First-principles data

According to DLPNO-CCSD(T)/CBS//B3LYP-D4 plus ωB97M-V/SMD solvation, the transformation of H$_{2}$O$_{2}$ plus Si(OH)$_{3}$(NHSiH$_{3}$) into SiH$_{3}$(NH$_{2}$) plus Si(OH)$_{3}$(OOH) under aqueous conditions (undissociated molecules at 1 mol/L in pure water, no explicit solvent) (remark: checked against only a few measurements) has a Gibbs free energy change for the reaction at 25 °C of -13.6 kJ/mol.
According to ωB97M-V/SMD//B3LYP-D4, the aqueous reaction H2O2 + [Si(OH)3(OAl(OH)3)]⁻ → [Al(OH)3(OOH)]⁻ + Si(OH)4 (undissociated molecules at 1 mol/L in pure water, no explicit solvent) (remark: checked against only a few measurements) has a Gibbs free energy change for the reaction at 25 °C of 28.8 kJ/mol and an electronic reaction energy of 41.0 kJ/mol.
At the DLPNO-CCSD(T)/CBS//B3LYP-D4 plus ωB97M-V/SMD solvation level, the aqueous reaction CH3C(O)OOH + GeHF2(SiH3) → CH3COOH + GeHF2(OSiH3) (undissociated molecules at 1 mol/L in pure water, no explicit solvent) (remark: checked against only a few measurements) shows a Gibbs free energy change for the reaction at 25 °C of -452.2 kJ/mol.
According to LC-ωPBE-D3(BJ)/SMD//B3LYP-D4, H$_{3}$PO$_{4}$ + SiBr(SiH$_{3}$)$_{3}$ → HBr + Si(SiH$_{3}$)$_{3}$(OP(O)(OH)$_{2}$) in aqueous solution (undissociated molecules at 1 mol/L in pure water, no explicit solvent) (remark: checked against only a few measurements) has a Gibbs free energy change for the reaction at 25 °C of 25.0 kJ/mol.
According to LC-ωPBE-D3(BJ)/SMD//B3LYP-D4, the aqueous reaction H2O + SiCl(OSiH3)3 → HCl + Si(OH)(OSiH3)3 (undissociated molecules at 1 mol/L in pure water, no explicit solvent) (remark: checked against only a few measurements) has a Gibbs free energy change for the reaction at 25 °C of -7.4 kJ/mol.
At the ωB97M-V/C-PCM//B3LYP-D4 level, the formation of Nb(O)(OH)2(NH2) and Nb(O)(OH)3 from H2O and Nb(O)(OH)2(NHNb(O)(OH)2) in an aqueous medium (pure water as a continuum only, non-dissociated solutes at 1 mol/L) (remark: checked against only a few measurements) shows a Gibbs free energy change for the reaction at 25 °C of -52.6 kJ/mol.
At the ωB97M-V/C-PCM//B3LYP-D4 level, the aqueous-phase reaction of In(OH)$_{2}$(OInF(OH)(H$_{2}$O))(H$_{2}$O) with HF to give InF$_{2}$(OH)(H$_{2}$O) and In(OH)$_{3}$(H$_{2}$O) (undissociated molecules at 1 mol/L in pure water, no explicit solvent) (remark: checked against only a few measurements) shows a Gibbs free energy change for the reaction at 25 °C of 7.0 kJ/mol.
According to ωB97M-V/C-PCM//B3LYP-D4, the aqueous reaction H4F2O3Si3 (SMILES F[Si]1(F)O[SiH2]O[SiH2]O1) + H3PO4 → SiF2(OP(O)(OH)2)(OSiH2OSiH2OH) (undissociated molecules at 1 mol/L in pure water, no explicit solvent) (remark: checked against only a few measurements) has a Gibbs free energy change for the reaction at 25 °C of 16.4 kJ/mol.
At the PBE0-D3(BJ)/SMD//B3LYP-D4 level, the reaction of Sn(OH)$_{3}$(OGa(OH)$_{2}$(H$_{2}$O)) with H$_{2}$O$_{2}$ in water to yield Sn(OH)$_{3}$(OOH) and Ga(OH)$_{3}$(H$_{2}$O) (undissociated molecules at 1 mol/L in pure water, no explicit solvent) (remark: checked against only a few measurements) shows a Gibbs free energy change for the reaction at 25 °C of 21.0 kJ/mol.
At the DLPNO-CCSD(T)/CBS//B3LYP-D4 plus ωB97M-V/SMD solvation level, the aqueous reaction SiHF(SiH3)2 + H2O2 → SiHF(SiH3)(OSiH3) + H2O (undissociated molecules at 1 mol/L in pure water, no explicit solvent) (remark: checked against only a few measurements) shows a Gibbs free energy change for the reaction at 25 °C of -537.2 kJ/mol.
According to LC-ωPBE-D3(BJ)/SMD//B3LYP-D4, the transformation of H$_{2}$O plus GeF(SiH$_{3}$)$_{3}$ into GeF(OH)(SiH$_{3}$)$_{2}$ plus SiH$_{4}$ under aqueous conditions (undissociated molecules at 1 mol/L in pure water, no explicit solvent) (remark: checked against only a few measurements) has a Gibbs free energy change for the reaction at 25 °C of -15.6 kJ/mol.
At the DLPNO-CCSD(T)/CBS//B3LYP-D4 plus ωB97M-V/SMD solvation level, the transformation of Br$_{2}$ plus GaCl$_{2}$(AsH$_{2}$)(H$_{2}$O) into AsH$_{2}$Br plus GaBrCl$_{2}$(H$_{2}$O) under aqueous conditions (undissociated molecules at 1 mol/L in pure water, no explicit solvent) (remark: checked against only a few measurements) shows a Gibbs free energy change for the reaction at 25 °C of -200.1 kJ/mol.